First-principles data

rhombohedral KCu6Cl12 in R-3, No. 148 | r2SCAN+rVV10 | ΔHf: -0.94 eV atom⁻¹
YMg11Al in C2/m | r2SCAN | elastic constant C11: 89.6 GPa | elastic constant C12: 19.8 GPa | elastic constant C13: 21.5 GPa | elastic constant C22: 83.9 GPa | elastic constant C23: 28.9 GPa | elastic constant C33: 82.6 GPa